Task: estimate the DFT-HSE06 result for the (100) surface of Ba4Ag2O (space group P21/m) (14.6 Å film) (remark: doubtful: it includes the strain energy of another functional's geometry).
Answer: specific surface energy 0.5 J m-2

Q: What does rev-vdW-DF2 give for a (112̄0) slab of Sc₂BiS (space group R3̄m) (5.7 Å slab) (remark: doubtful: it includes the strain energy of another functional's geometry)?
A: The specific surface energy is 1.0 J m-2.

Q: What does DFT-PBEsol give for a (111) slab of Cu3Au-type PtCu₃ (10.6 Å slab)?
A: The specific surface energy is 1.7 J m-2.

Q: What does DFT-r2SCAN give for a (101) slab of Z-phase NbCrN (11.1 Å slab)?
A: The specific surface energy is 3.6 J m-2.